First-principles data

Crystal & Case & Method & Minimum W-Pt distance between adsorbate W and surface Pt [Å] \\
\hline
W(NtBu)2(NMe2)2 adsorbed on bare Pt(111) & intact molecule, surface coverage 0.60 nm^-2 & vdW-DF2 & 2.70 \\